First-principles data

We ran r2SCAN, with a core hole on hexagonal TlPdNd (space group P-62m, No. 189) and found that its average Pd 3d5/2 binding energy (core-hole method) is 336.35 eV and its ΔE$_{B}$ of Pd 3d5/2 (max − min over sites) is 0.22 eV.